{"compound": "Hf2TiO6", "space_group": "C2/m, no. 12", "method": "LDA+U", "electron effective mass m* [m₀]": 1.76}